First-principles data

uncovered (110) face of tungsten, C atom (in C5H5; bonded to H and 2 C, and to 2 W of the surface) of the adsorbed product of the step RuCp2 → Ru(C5H5)* + C5H5*, adsorbed at an areal density of 0.88/nm²
functional: PBEsol ΔSCF on r²SCAN+rVV10 geometries
remark: its lab check passed, but had no case like this; the product may have lower forms
C 1s core-level binding energy (CLBE, Fermi-level reference, aligned to one measured peak): 284.41 eV

amorphous Si3N4 with 4.3 NH2 and 4.3 NH per 100 Å² versus amorphous SiO2 with 4.1 OH per 100 Å², initial uptake of dicarbonyl(methylcyclopentadienyl)(nitrosyl)molybdenum with no inhibitor, precursor supplied at 10 Pa
functional: transition-state theory on r²SCAN+rVV10 (no better than guessing on published processes)
remark: this method missed its lab check on sticking probabilities; first steps on ideal surfaces, not a film's selectivity; one patch of a glass that a learned potential made; the slab has a lower form; this approach missed its lab check on selectivity
decadic logarithm of the uptake rate ratio r(Si3N4)/r(SiO2) at 150 °C: 2.0
decadic logarithm of the uptake rate ratio r(Si3N4)/r(SiO2) at 250 °C: 1.5
decadic logarithm of the uptake rate ratio r(Si3N4)/r(SiO2) at 350 °C: 1.2

gaseous BF(NH2)2, name: diaminofluoroborane
functional: ωB97M-V without VV10//ωB97X-D3(BJ)
remark: not checked against measurements
mean static electronic polarizability ⟨α⟩: 5.02 Å³

HCl-modified H-Si(111) (originally one H on each top Si, 1.7 HCl/nm² added), recoil ejection of SiH2 from the surface, one run with SiH2 recoiling as a unit at an initial 6.658 eV along the outward normal, bound to the surface by 2 Si–Si bonds, its Si starting 0.93 Å below the uppermost atom, 1.15 nm² supercell at 0 K
functional: r²SCAN molecular dynamics
magnetisation integrated within the SiH2 group's atomic spheres at t = 8.31 fs: 0.00 μB
magnetisation integrated within the SiH2 group's atomic spheres at t = 17.41 fs: 0.00 μB
magnetisation integrated within the SiH2 group's atomic spheres at t = 27.21 fs: 0.00 μB
magnetisation integrated within the SiH2 group's atomic spheres at t = 41.74 fs: 0.00 μB
magnetisation integrated within the SiH2 group's atomic spheres at t = 64.78 fs: 0.00 μB

slab model of the tetragonal HfO2 (101) surface (P42/nmc, free-standing, 6 cation layers), indexed on a 3.6 × 3.6 × 5.2 Å cell, 1×2 cell, bare, doped with 2 La for Hf and 1 O vacancy per 89 Å² cell, dopants in the middle layers
functional: one-shot HSE06 on r²SCAN+rVV10 orbitals and geometries
remark: not checked against measurements; the doped film is only metastable
energy of solution of lanthanum from hexagonal La2O3, forming monoclinic HfO2: -0.02 eV per La

gas-phase reaction MoO2Br2 + Si(OOH)(OSiH3)3 → MoO(OOSi(OSiH3)3)(OH)Br2, second reactant: a molecular model of a hydroperoxide; surface modeled: silica
functional: transition-state theory with Eckart tunneling on PW6B95-D3(BJ)//ωB97X-D3(BJ)
remark: not checked against measurements; another of the model's groups binds in the highest saddle, which may lie too low
log₁₀[k∞(100 °C)/(cm³ molec⁻¹ s⁻¹)]: -24.0
log₁₀[k∞(200 °C)/(cm³ molec⁻¹ s⁻¹)]: -22.7
log₁₀[k∞(300 °C)/(cm³ molec⁻¹ s⁻¹)]: -21.7
log₁₀[k∞(400 °C)/(cm³ molec⁻¹ s⁻¹)]: -21.1

Cl_Si substitutional defect at the (112) symmetric [1-10]-tilt grain boundary in C11b MoSi2, one solute per 0.82 nm² of GB, occupying the Si site that is most compressed
functional: r2SCAN
remark: not checked against measurements
segregation energy relative to a substitutional site in bulk MoSi2 (negative = favorable segregation): 0.09 eV

gas-phase ion-pair formation e⁻ + SnH2(OMe) → SnH2⁻ + OCH3⁺ (rearranged) + e⁻
functional: PBE0-D3(BJ)//ωB97X-D3(BJ)
remark: not checked against measurements
reaction threshold energy from thermochemistry at 0 K: 8.23 eV

amorphous oxide with a metal composition of In:Ga:Zn = 1:4:1, O atom (bonded to 1 In and 2 Ga; 3.11 Å from the defect) at an O vacancy holding one H (charge -1; as H on metal; the missing O was bonded to 1 In and 2 Ga; nearest metals Ga at 1.7 Å, In at 1.8 Å, Ga at 2.3 Å, Ga at 3.2 Å and Ga at 3.3 Å)
functional: HSE06 on r²SCAN geometries
remark: such values missed their lab check; a learned potential made the glass; metals trap two of the electrons, and in HSE06 such forms are almost never as stable as charge +1
¹⁷O NMR quadrupolar coupling parameter C_Q: 4.04 MHz

4H-CSi, silicon on the carbon site, 4H polytype, charge +1, spin 1/2, on the quasi-cubic site of C, about C1 symmetry, nucleus: Si with 4 C at 1.88 to 1.90 Å, 4.78 Å from the atom with the most spin
functional: PBEsol on HSE06 geometries
remark: rough, as it's sensitive to the k-mesh; the isotropic part lacks core polarization
Fermi-contact hyperfine coupling a for silicon-29: 4.00 MHz
anisotropic HF interaction constant b for ²⁹Si (defined by A∥ = a + 2b): -3.22 MHz

SiI2OH* dissociation to SiI2* + OH* over the Ru/Si-terminated CsCl-type RuSi(110) slab
functional: optB88-vdW//rev-vdW-DF2
remark: the same calculation in rev-vdW-DF2 missed its lab check
forward activation barrier from the adsorbed reactant: 1.10 eV

dissociative ionization of gas-phase TeO2 by electron impact to give TeO⁺ + O + 2e⁻
functional: ωB97M-V//ωB97X-D3(BJ)
remark: not checked against measurements
reaction threshold energy from thermochemistry at 0 K: 12.90 eV

amorphous InGaZnO4 with 6.9 OH/nm², reaction O-H* + SiH3(NiPr2) → O-SiH3* + HNiPr2 (first ligand exchange), 1.16 nm² surface cell
functional: ωB97M-V//r²SCAN+rVV10
remark: r2SCAN+rVV10 missed its lab check on barriers; a higher saddle may lie on the way; one patch of a glass that a learned potential made
activation energy from the adsorbed state: 0.59 eV
ΔETS with reactants at infinite separation as reference: -0.37 eV
overall energy barrier including desorption (largest rise from any state to a later one): 0.59 eV

surface step CCHCHCCCHO* + O* → CCHCHCCCO* + OH* on the (211) face of rhodium
functional: optB88-vdW//rev-vdW-DF2
remark: not checked against measurements
reaction energy at infinite separation of the adsorbed species: 0.02 eV

dissociative ionization of gaseous WI by electron impact to form W⁺ + I + 2 e⁻
functional: B2GP-PLYP-D3(BJ)//ωB97X-D3(BJ)
remark: not checked against measurements; includes a large, rough spin-orbit shift
reaction threshold energy from thermochemistry at 0 K: 10.63 eV

SiBrCl adsorbed on Si-terminated tetragonal WSi2(112)
functional: r²SCAN+rVV10//rev-vdW-DF2
remark: the same calculation in rev-vdW-DF2 missed its lab check
formation energy w.r.t. HCl(g) + SiH4(g) + HBr(g) + H2(g): -2.58 eV

gas-phase reaction ZnEt2(NMe3) → ZnEt2 + NMe3
functional: a collision-limit estimate on CCSD(T)//PBE0-D3(BJ)
remark: not checked against measurements
upper-limit estimate of log10(k∞ / s⁻¹) at T = 200 °C: 12.8

bare Cu(111), surface Cu atom (bonded to 9 Cu, and to Ge of the adsorbate; level with the adsorbate-free surface's top heavy atom) beside reacted GeF4 (split into F3Ge (on Cu) and F (on Cu)), coverage 1.14 per nm²
functional: RPBE ΔSCF on r²SCAN+rVV10 geometries
remark: its lab check passed, but had no case like this; other products may be lower
Cu 2p3/2 core-level binding energy (CLBE, Fermi-level reference, aligned to one measured peak): 933.10 eV
copper 2p3/2 core-electron binding energy shift (ΔCEBE) from the same level in the substrate: 0.29 eV

hydroxylated α-Al2O3(0001) surface (15.3 bridging OH nm⁻²), reaction O-H* + Hf(NEt2)4 → O-Hf(NEt2)3* + HNEt2 (first ligand exchange), 1.37 nm² surface cell
functional: r²SCAN+rVV10
d(H–N) at the TS (bond formed): 1.22 angstrom
d(Hf–O) at the TS (bond formed): 2.25 angstrom
R(O-H) in the transition-state geometry, bond broken: 1.33 angstrom
R(Hf-N) in the transition-state geometry, bond broken: 2.28 angstrom
minimum possible magnitude of the imaginary frequency at the saddle point: 524 cm^-1

gas-phase dissociative ionization e⁻ + Nb(NtBu)H → NbH⁺ + NtBu + 2 e⁻
functional: B2GP-PLYP-D3(BJ)//ωB97X-D3(BJ)
remark: not checked against measurements
reaction threshold energy from thermochemistry at 0 K: 12.72 eV

amorphous oxide with a metal composition of In:Ga:Zn = 5:1:6, Zn atom (bonded to 4 O; 2.59 Å from the defect) at interstitial H (charge +1; as a hydroxyl; nearest metals Zn at 2.5 Å, Zn at 2.6 Å, In at 2.6 Å, In at 2.6 Å and In at 2.8 Å)
functional: HSE06 on r²SCAN geometries
remark: such values missed their lab check; a learned potential made the glass
⁶⁷Zn quadrupole coupling C_Q (eQV_zz/h): 20.8 MHz

bare Ru(0001), reaction RuCp2 → C10H9Ru* + H* (by C-H scission; RuCp2 = bis(cyclopentadienyl)ruthenium) at a full inhibitor layer of pyridine (bound by pyridine → pyridine*; 2.5 per nm²), 1.57 nm² cell
functional: optB88-vdW//r²SCAN+rVV10
remark: not checked against measurements; the inhibitors move aside, over an unknown barrier
ΔE‡ relative to the separated reactants: 0.53 eV
activation barrier from the adsorbed state: 1.39 eV
shift of the transition-state energy by the inhibitor, inhibited less uninhibited surface, each at its best site: 2.09 eV
reaction energy from the separated reactants to the adsorbed products: -0.27 eV

Σ27 (115)[1-10] symmetric tilt grain boundary in L12 Al3Sc
functional: PBEsol
remark: not checked against measurements
work of separation into two free surfaces: 2.37 J/m^2

elementary step SiCl3F* → SiCl2F* + Cl* on the Si-terminated (011) surface of IrSi (axes b < a < c)
functional: harmonic transition-state theory on rev-vdW-DF2
remark: this method missed its lab check on barriers
log10(kf/s⁻¹) at 200 °C: 4.6
log10(kf/s⁻¹) at 300 °C: 6.0
log10(kf/s⁻¹) at 400 °C: 6.9
log10 of the reverse rate coefficient in s⁻¹ per surface site at 300 °C, for unit coverages of the reacting species: -8.3
log10 γ at 300 °C, γ = reaction probability per gas-surface collision: -6.8